GFN1-xTB (tight binding) gives SnSi5 [P21/m] (+2% biaxial strain in the (001) plane, other dimensions held) a strain-induced change in total energy of 10.32 meV/atom and an average in-plane stress (tensile positive) of 3.342 GPa.

PBE predicts that cubic BaTiO3 [#221] (shear strain of +1.12% between the [001] and [110] directions) has a strain-induced change in total energy of 0.606 meV/atom and a shear stress component of 1.344 GPa.

MACE-MPA-0 (machine-learned potential) gives GeSn5N8 [#6] (under biaxial strain of +3% in the (001) plane) a strain-induced change in total energy of 15.92 meV/atom and an average in-plane stress (tensile positive) of 5.180 GPa.

PET-OMAD-S (machine-learned potential) predicts that LaY [#187] (ε_biax = +3.6% in the (0001) plane, all other strains zero) has a strain-induced change in total energy of 17.50 meV/atom and an average in-plane stress (tensile positive) of 2.272 GPa.

PET-OMat-S (machine-learned potential) gives Eu3FeO [#221] (under biaxial strain of -3% in the (110) plane) a strain-induced change in total energy of 12.14 meV/atom and an average in-plane stress (tensile positive) of -2.523 GPa.

PBEsol gives Bi2FeAlO6 [R3] (+2% biaxial strain in the (0001) plane) (remark: not the ground state; doubtful: two programs disagree under PBEsol) a strain-induced change in total energy of 9.324 meV/atom.

PET-OMAD-S (machine-learned potential) gives NaLiTa2O6 [#146] (-3% [11-20] uniaxial strain) a strain-induced change in total energy of 6.273 meV/atom and a σ_uniaxial (tensile > 0) of -5.835 GPa.

MACE-MPA-0 (machine-learned potential) predicts that Fe12Pt3Pd [#139] (+1% [001] uniaxial strain) has a strain-induced change in total energy of 0.199 meV/atom and a σ_uniaxial (tensile > 0) of 0.527 GPa.